With DFT (PBEsol), we obtain for transgranular (lattice) diffusion of O in fcc Ir (remark: the same calculation in r2SCAN missed its lab check) a migration energy of the O interstitial of 2.35 eV.
Calculations on O diffusion along the coincidence-site-lattice interface between Rh(111) and N-terminated WC-structured TaN(0001) (coincidence-site match of 16:13 surface cells, θ = 13.9°, TaN strain 1.5%, 1.5%) with RPBE (remark: the same calculation in r2SCAN missed its lab check; an idealized interface) yield an O interstitial migration barrier along [-101] of 1.23 eV and an O interstitial migration barrier along [1-21] of 1.23 eV.
With DFT (PBEsol), we obtain for O diffusion along the coincident-site Ru(0001)/TiN(111) heterointerface (N-terminated TiN) (coincidence-site match of 16:13 surface cells, θ = 13.9°, TiN strain 0.3%, 0.3%) (remark: the same calculation in r2SCAN missed its lab check; an idealized interface; some host atoms leave their sites in the lowest form) an O interstitial migration barrier along [2-1-10] of 2.18 eV and an O interstitial migration barrier along [01-10] of 2.18 eV.